| Compound | Case | Functional | Remark | Result |
|---|---|---|---|---|
| RuCp2 adsorbed on GaN(0001), with OH on three in four of the top Ga atoms and H2O on the rest | molecular adsorbate, areal density 0.95 nm⁻² | r²SCAN+rVV10 | the slab has an unscreened polarization field; the surface is metastable, as it has a lower form | deformation energy of the surface 0.08 eV; energy cost of distorting the adsorbate from its free geometry to its adsorbed geometry 0.01 eV; adsorbate-slab interaction energy, excluding deformation energies -0.66 eV; E_c^nl contribution to E_ads -0.41 eV |
| AlCl₃ on a suspended single layer of MoS₂ | molecular adsorbate, areal density 0.72 nm⁻² | r²SCAN+rVV10 | - | deformation energy of the surface 0.03 eV; energy cost of distorting the adsorbate from its free geometry to its adsorbed geometry 0.30 eV; adsorbate-slab interaction energy, excluding deformation energies -1.08 eV; E_c^nl contribution to E_ads -0.36 eV; ΔE_ZPE on adsorption 0.02 eV; highest normal-mode wavenumber of the adsorbate in the harmonic approximation 568 cm-1 |
| SiH(NMe2)3 adsorbed on Ru(0001), with a full layer of H in fcc hollows | coverage 0.99 per nm², intact | r²SCAN+rVV10 | - | deformation energy of the surface 0.02 eV; energy cost of distorting the adsorbate from its free geometry to its adsorbed geometry 0.03 eV; adsorbate-slab interaction energy, excluding deformation energies -0.81 eV; E_c^nl contribution to E_ads -0.66 eV |
| acetylacetone (enol) adsorbed on bare anatase TiO2(101) | coverage 0.86 per nm², intact | r²SCAN+rVV10 | - | deformation energy of the surface 0.32 eV; energy cost of distorting the adsorbate from its free geometry to its adsorbed geometry 0.07 eV; adsorbate-slab interaction energy, excluding deformation energies -1.70 eV; E_c^nl contribution to E_ads -0.43 eV |
| hexafluoroacetylacetone (enol) adsorbed on fluorinated α-Al2O3(0001), with 15.3 bridging F per nm² | coverage 0.73 per nm², intact | r²SCAN+rVV10 | - | deformation energy of the surface 0.01 eV; energy cost of distorting the adsorbate from its free geometry to its adsorbed geometry 0.03 eV; adsorbate-slab interaction energy, excluding deformation energies -0.61 eV; E_c^nl contribution to E_ads -0.43 eV |
| propane adsorbed on α-cristobalite SiO2(101) with 4.9 single silanols per nm² | molecular adsorbate, areal density 0.61 nm⁻² | r²SCAN+rVV10 | - | deformation energy of the surface 0.02 eV; energy cost of distorting the adsorbate from its free geometry to its adsorbed geometry 0.00 eV; adsorbate-slab interaction energy, excluding deformation energies -0.33 eV; E_c^nl contribution to E_ads -0.20 eV |
| EtSH adsorbed on bare monoclinic WO3(001) | coverage 0.92 per nm², intact | r²SCAN+rVV10 | - | deformation energy of the surface 0.19 eV; energy cost of distorting the adsorbate from its free geometry to its adsorbed geometry 0.01 eV; adsorbate-slab interaction energy, excluding deformation energies -1.34 eV; E_c^nl contribution to E_ads -0.34 eV |
| SiMe2(NMe2)2 adsorbed on Si0.5Ge0.5(100)-(2×1), with one H on each dimer atom | molecular adsorbate, areal density 0.82 nm⁻² | r²SCAN+rVV10 | one random arrangement of the alloy | deformation energy of the surface 0.00 eV; energy cost of distorting the adsorbate from its free geometry to its adsorbed geometry 0.02 eV; adsorbate-slab interaction energy, excluding deformation energies -0.55 eV; E_c^nl contribution to E_ads -0.43 eV |
| ZnEt2 adsorbed on fluorinated wurtzite ZnO(10-10), with 11.9 F per nm² | molecular adsorbate, areal density 0.50 nm⁻² | r²SCAN+rVV10 | the surface is metastable, as it has a lower form; a bond of the surface opens | deformation energy of the surface 1.19 eV; energy cost of distorting the adsorbate from its free geometry to its adsorbed geometry 1.04 eV; adsorbate-slab interaction energy, excluding deformation energies -3.40 eV; E_c^nl contribution to E_ads -0.35 eV |
| HCOOH adsorbed on the Mo(110)(2×1)-O surface with O in threefold hollows at 1/2 ML | molecular adsorbate, areal density 0.89 nm⁻² | r²SCAN+rVV10 | at best metastable, as a reacted form is lower in r2SCAN+rVV10 | deformation energy of the surface 0.15 eV; energy cost of distorting the adsorbate from its free geometry to its adsorbed geometry 0.36 eV; adsorbate-slab interaction energy, excluding deformation energies -1.76 eV; E_c^nl contribution to E_ads -0.28 eV; ΔE_ZPE on adsorption 0.01 eV; highest normal-mode wavenumber of the adsorbate in the harmonic approximation 3113 cm-1 |
| Cl adatom on F-terminated Si(100)-(2×1) (one F per dimer atom) | θ = 0.85 nm⁻² | r²SCAN+rVV10 | a bond of the surface opens | deformation energy of the surface 1.92 eV; adsorbate-slab interaction energy, excluding deformation energies -4.47 eV; E_c^nl contribution to E_ads -0.15 eV; ΔE_ZPE on adsorption 0.03 eV; highest normal-mode wavenumber of the adsorbate in the harmonic approximation 555 cm-1 |
| SiH3(NMe2) adsorbed on Ge(100)-(2×1), with one OH and one H on each dimer, and every OH on the same side of the row | molecular adsorbate, areal density 0.78 nm⁻² | r²SCAN+rVV10 | at best metastable, as a reacted form is lower in r2SCAN+rVV10 | deformation energy of the surface 0.13 eV; energy cost of distorting the adsorbate from its free geometry to its adsorbed geometry 0.11 eV; adsorbate-slab interaction energy, excluding deformation energies -0.89 eV; E_c^nl contribution to E_ads -0.26 eV |
| CO adsorbate on a clean GaAs(110) substrate | molecular adsorbate, areal density 0.74 nm⁻² | r²SCAN+rVV10 | - | deformation energy of the surface 0.06 eV; energy cost of distorting the adsorbate from its free geometry to its adsorbed geometry 0.00 eV; adsorbate-slab interaction energy, excluding deformation energies -0.55 eV; E_c^nl contribution to E_ads -0.12 eV; ΔE_ZPE on adsorption 0.05 eV; highest normal-mode wavenumber of the adsorbate in the harmonic approximation 2163 cm-1 |
| MeOH adsorbed on TiN(111), with a full layer of O in the places of the next N, and H on one O in three | coverage 1.08 per nm², intact | r²SCAN+rVV10 | an idealized termination | deformation energy of the surface 0.11 eV; energy cost of distorting the adsorbate from its free geometry to its adsorbed geometry 0.01 eV; adsorbate-slab interaction energy, excluding deformation energies -0.83 eV; E_c^nl contribution to E_ads -0.17 eV; ΔE_ZPE on adsorption 0.06 eV; highest normal-mode wavenumber of the adsorbate in the harmonic approximation 3476 cm-1 |
| ZrCp(NMe2)3 adsorbed on bare Rh(111) | molecular adsorbate, areal density 1.01 nm⁻² | r²SCAN+rVV10 | - | deformation energy of the surface 0.77 eV; energy cost of distorting the adsorbate from its free geometry to its adsorbed geometry 1.54 eV; adsorbate-slab interaction energy, excluding deformation energies -6.04 eV; E_c^nl contribution to E_ads -1.55 eV |
| ZnCl₂ on the pristine bixbyite In₂O₃ (111) surface | molecular adsorbate, areal density 0.56 nm⁻² | r²SCAN+rVV10 | - | deformation energy of the surface 0.48 eV; energy cost of distorting the adsorbate from its free geometry to its adsorbed geometry 1.40 eV; adsorbate-slab interaction energy, excluding deformation energies -4.23 eV; E_c^nl contribution to E_ads -0.30 eV; ΔE_ZPE on adsorption 0.01 eV; highest normal-mode wavenumber of the adsorbate in the harmonic approximation 635 cm-1 |
| H₂S adsorption on the bare tetragonal-phase SrTiO₃(001) slab, TiO₂ termination | molecular adsorbate, areal density 0.83 nm⁻² | r²SCAN+rVV10 | the real surface's reconstruction is left out | deformation energy of the surface 0.07 eV; energy cost of distorting the adsorbate from its free geometry to its adsorbed geometry 0.00 eV; adsorbate-slab interaction energy, excluding deformation energies -0.75 eV; E_c^nl contribution to E_ads -0.15 eV; ΔE_ZPE on adsorption 0.07 eV; highest normal-mode wavenumber of the adsorbate in the harmonic approximation 2687 cm-1 |
| SiMe3(NHSiMe3) adsorbed on 4H-SiC(0001), with one H on each top Si atom | molecular adsorbate, areal density 0.64 nm⁻² | r²SCAN+rVV10 | - | deformation energy of the surface 0.00 eV; energy cost of distorting the adsorbate from its free geometry to its adsorbed geometry 0.01 eV; adsorbate-slab interaction energy, excluding deformation energies -0.41 eV; E_c^nl contribution to E_ads -0.37 eV |
| EtSH adsorbed on amorphous HfO2 with 6.7 OH per nm² | molecular adsorbate, areal density 0.84 nm⁻² | r²SCAN+rVV10 | one small patch, and a learned potential made the glass | deformation energy of the surface 0.13 eV; energy cost of distorting the adsorbate from its free geometry to its adsorbed geometry 0.04 eV; adsorbate-slab interaction energy, excluding deformation energies -1.13 eV; E_c^nl contribution to E_ads -0.42 eV |
| Me3In on the clean (111) face of Cu₂O | molecular adsorbate, areal density 0.81 nm⁻² | r²SCAN+rVV10 | partly dissociated, with a bond stretched by over 18%; the surface is metastable, as it has a lower form | deformation energy of the surface 0.59 eV; energy cost of distorting the adsorbate from its free geometry to its adsorbed geometry 1.78 eV; adsorbate-slab interaction energy, excluding deformation energies -4.61 eV; E_c^nl contribution to E_ads -0.46 eV |
| CF4 adsorbed on bare monoclinic ZrO2(-111) | coverage 0.75 per nm², intact | r²SCAN+rVV10 | - | deformation energy of the surface 0.01 eV; energy cost of distorting the adsorbate from its free geometry to its adsorbed geometry 0.01 eV; adsorbate-slab interaction energy, excluding deformation energies -0.44 eV; E_c^nl contribution to E_ads -0.23 eV; ΔE_ZPE on adsorption 0.02 eV; highest normal-mode wavenumber of the adsorbate in the harmonic approximation 1278 cm-1 |
| SiH₄ on β-Si₃N₄(0001) with surface coverages of 6.0 NH₂/nm² and 6.0 NH/nm² | molecular adsorbate, areal density 0.67 nm⁻² | r²SCAN+rVV10 | - | deformation energy of the surface 0.01 eV; energy cost of distorting the adsorbate from its free geometry to its adsorbed geometry 0.01 eV; adsorbate-slab interaction energy, excluding deformation energies -0.25 eV; E_c^nl contribution to E_ads -0.15 eV; ΔE_ZPE on adsorption 0.05 eV; highest normal-mode wavenumber of the adsorbate in the harmonic approximation 2277 cm-1 |
| benzene adsorbed on bare NiSi(010), in the setting Pnma, whose b is the shortest axis | molecular adsorbate, areal density 0.89 nm⁻² | r²SCAN+rVV10 | the thin slab distorts; the surface is metastable, as it has a lower form | deformation energy of the surface 0.43 eV; energy cost of distorting the adsorbate from its free geometry to its adsorbed geometry 2.54 eV; adsorbate-slab interaction energy, excluding deformation energies -4.50 eV; E_c^nl contribution to E_ads -0.57 eV |
| 2-butyne adsorbed on bare Cu(111) | coverage 1.14 per nm², intact | r²SCAN+rVV10 | - | deformation energy of the surface 0.15 eV; energy cost of distorting the adsorbate from its free geometry to its adsorbed geometry 3.25 eV; adsorbate-slab interaction energy, excluding deformation energies -5.06 eV; E_c^nl contribution to E_ads -0.43 eV |